zinc-blende GaP in F-43m, N on P's site next to a vacancy of Ga, charge -1, spin 1, about C3v symmetry, nucleus: Ga with 4 P at 2.36 to 2.37 Å, 4.64 Å from the atom with the most spin, mean of 3 alike by DFT-HSE06 (remark: the isotropic part lacks core polarization) -> ⁶⁹Ga A-tensor eigenvalue of least magnitude -4.60 MHz, ⁶⁹Ga principal hyperfine coupling constant (second largest in magnitude) -4.77 MHz, largest-magnitude principal value of the ⁶⁹Ga hyperfine tensor -5.07 MHz
wurtzite gallium nitride, rhodium replacing gallium, charge +1, spin 1/2, about C1 symmetry, nucleus: Ga with 4 N at 1.93 to 1.94 Å, 3.27 Å from the atom with the most spin by DFT-HSE06 (remark: the isotropic part lacks core polarization) -> ⁶⁹Ga A-tensor eigenvalue of least magnitude 13.1 MHz, ⁶⁹Ga principal hyperfine coupling constant (second largest in magnitude) 15.5 MHz, largest-magnitude principal value of the ⁶⁹Ga hyperfine tensor 26.2 MHz
beta-gallium oxide in C2/m, monoclinic, lithium replacing gallium, charge 0, spin 1, on the Ga site with 4 O at a mean 1.84 Å, about C1 symmetry, nucleus: Ga with 6 O at 1.92 to 2.08 Å, 4.41 Å from the atom with the most spin by DFT-HSE06 (remark: the isotropic part lacks core polarization) -> ⁶⁹Ga A-tensor eigenvalue of least magnitude -27.4 MHz, ⁶⁹Ga principal hyperfine coupling constant (second largest in magnitude) -28.0 MHz, largest-magnitude principal value of the ⁶⁹Ga hyperfine tensor -28.4 MHz
zincblende gallium arsenide, pair made of an arsenic-on-gallium antisite and a gallium-on-arsenic antisite, charge -1, spin 1/2, about C3v symmetry, nucleus: Ga with 1 Ga at 2.39 Å and 3 As at 2.47 to 2.50 Å, 4.63 Å from the atom with the most spin, mean of 3 alike by DFT-HSE06 (remark: this charge is never the stable one; rough, as it's sensitive to the k-mesh; the isotropic part lacks core polarization) -> ⁶⁹Ga A-tensor eigenvalue of least magnitude -8.39 MHz, ⁶⁹Ga principal hyperfine coupling constant (second largest in magnitude) -9.56 MHz, largest-magnitude principal value of the ⁶⁹Ga hyperfine tensor -10.1 MHz